α-PdSn2
functional: r²SCAN
magnetization M: 0.00 μB/atom

NaFe2F6 (P1, triclinic)
functional: r2SCAN+U
magnetization M: 0.11 μB/atom

Sr10Mn7Re8O44 (P-3, trigonal)
functional: r2SCAN+U
remark: the magnetic order is undecided
magnetization M: 0.19 μB/atom

LiCaSn (P-6m2, hexagonal)
functional: r²SCAN
magnetization M: 0.00 μB/atom

KMn4NCl6 (Pm, monoclinic)
functional: r2SCAN+U
magnetization M: 0.00 μB/atom

PdGa (P213)
functional: GGA-PBE
magnetization M: 0.00 μB/atom

Ti4Ta5C8F2 (P3m1, trigonal)
functional: r2SCAN+rVV10
magnetization M: 0.00 μB/atom

Tb2MgS4 (Cmc2_1, orthorhombic)
functional: r²SCAN
remark: 4f moments left out
magnetization M: 0.00 μB/atom

Ca4Pd7As6 (Im-3m, cubic)
functional: r²SCAN
magnetization M: 0.00 μB/atom

FeNiAl2 (Fm-3m, cubic)
functional: GGA-PBE
magnetization M: 0.00 μB/atom

Cu2TaPN4 (Pc, monoclinic)
functional: r2SCAN+rVV10
magnetization M: 0.00 μB/atom

RbEuBr3 (Pnma, orthorhombic)
functional: r2SCAN+rVV10
remark: the magnetic order is undecided
magnetization M: 1.40 μB/atom

TcCl3 (R-3m)
functional: r2SCAN+rVV10
magnetization M: 0.00 μB/atom

Ba2La2MnW2O12 (R-3m)
functional: r2SCAN+U
magnetization M: 0.00 μB/atom

NaBeP (Pnma, orthorhombic)
functional: LAK
magnetization M: 0.00 μB/atom

LaPt4Cd (P4/mmm)
functional: r²SCAN
magnetization M: 0.00 μB/atom